{"compound": "TiAgCuAl(110) slab", "space_group": "P4mm, tetragonal", "system": "8.0 Å film", "method": "DFT-PBEsol", "work function Φ [eV]": 4.17}
{"compound": "Al6N2P3As", "space_group": "Cm, monoclinic", "system": "zinc-for-aluminum substitution (site 6 of 6), 1 in 18", "method": "PET-OMAD-S (machine-learned potential)", "substitutional energy [eV]": 1.31}
{"compound": "HfPd5Al", "space_group": "P4/mmm, tetragonal", "system": "gold-for-palladium substitution (12-fold site), 1 in 20", "method": "WC", "density of states N(E) averaged over approximately EF ± 0.4 eV [states/eV per atom]": 0.164}
{"compound": "VMoPt4Si6", "space_group": "Pm", "system": "neutral N interstitial, 24-atom cell, from the pure elements", "method": "DFT-HSE06", "remark": "doubtful: it includes the strain energy of another functional's geometry", "energy of formation [eV]": 1.39}
{"compound": "Fe8Pt2NiPd", "space_group": "C2/m, monoclinic", "method": "DFT-PBEsol", "density ρ [g/cm³]": 11.26, "mean NN distance [Å]": 2.544, "cell length a [Å]": 7.267, "b lattice parameter [Å]": 7.267, "unit cell dimension c [Å]": 5.881, "cell angle beta (conventional cell) [degrees]": 107.9}
{"compound": "Na8Mo2N4SO3", "space_group": "P1, triclinic", "method": "DFT-r2SCAN", "electron band mass [mₑ]": 1.06}
{"compound": "NbPdZn2(110) slab", "space_group": "P4/mmm, tetragonal", "system": "6.1 Å film", "method": "DFT-PBEsol", "calculated energy gap [eV]": 0.00}
{"compound": "Ti3W5", "space_group": "C2/m", "system": "neutral Ti-on-W antisite (next to 2 Ti and 6 W), 24-atom cell", "method": "SOGGA", "density of states N(E) averaged over approximately EF ± 0.4 eV [states/eV per atom]": 1.054}
{"compound": "Ag2ZnCl4", "space_group": "I-4, tetragonal", "method": "DFT-r2SCAN", "ΔEf [eV atom⁻¹]": -0.94}
{"compound": "Ti3Mo2", "space_group": "R-3m, rhombohedral", "method": "DFT-PBEsol", "volume per atom [Å^3/atom]": 15.7}
{"compound": "Ga6AlN7", "space_group": "Cm, monoclinic", "system": "neutral gallium-on-nitrogen antisite defect (site 2 of 7), 28-atom cell", "method": "DD-r2SCANH", "remark": "doubtful: the moment doesn't fit the electron count, so bands are partly filled on this k-mesh", "calculated largest gap near EF [eV]": 1.354, "calculated energy gap between occupied and unoccupied states [eV]": 0.000, "net spin magnetic moment per cell [μB]": 1, "largest local magnetic moment (spin contribution) [μB]": 0.171}
{"compound": "WCrO4", "space_group": "Cmmm, orthorhombic", "method": "PBEsol+DMFT", "remark": "not the ground state", "largest lasting magnetic moment of any d shell in the paramagnetic regime [μB]": 2.950, "maximum equal-time d-shell moment [μB]": 3.108}